DFT results

Calculations on BaLa2ZnO5 (I4/mcm) with DFT-r2SCAN yield a density of 6.74 g/cm³, an energy above competing phases of -18 meV/atom and a cohesive energy of 5.91 eV/atom. Calculations on BaWS4 (P21/c) with DFT-r2SCAN yield a volume of 28 Å³/atom. Calculations on the Na3Li4SrAg2Mg2Te8(201) surface (C2) with DFT-r2SCAN yield a work function of 4.8 eV. With DFT-r2SCAN, we obtain for Li2TiTeO6 (Pnn2) a bulk modulus of 112 GPa. Calculations on Ti6In2Al2N3 (R-3m) with DFT-r2SCAN yield a formation energy of -1.1 eV/atom. With DFT-HSE06, we obtain for Rb3BO4 (P2_1/c) a net magnetic moment of 0.0 μB/atom. Calculations on Zr3Fe5Al (P6_3/mmc) with DFT-r2SCAN yield a shear modulus of 77 GPa and a Young's modulus of 193 GPa. Calculations on SnMoO4 (P2_13) with DFT-r2SCAN yield a shear modulus of 17 GPa and a Young's modulus of 41 GPa.